Computed values

ZrTe (11-20) [P-6m2]/TaTe2 (20-1) [C2/m] stack | r²SCAN+rVV10 | work of separation: 1.17 J m-2 | shortest nearest-neighbor distance across the interface: 3.02 angstrom | ΔΦ (ZrTe relative to TaTe2): -1.23 eV
interface of CdSe with ZnTe, pseudomorphic on GaSb(001) | HSE06 + SOC | conduction band offset (ZnTe relative to CdSe): 1.35 eV | valence band offset (CdSe relative to ZnTe): -0.780 eV | calculated energy gap of CdSe: 1.39 eV | calculated energy gap of ZnTe: 1.96 eV; vs experimental value: the interface of ZnTe with CdSe: valence band offset = 0.7 eV (ZnTe's edge is the higher, derived from conduction offset and gaps); the interface of ZnTe with CdSe (zincblende): conduction band offset = 1.22 eV (in size, film, type II alignment, x-ray photoelectron spectroscopy)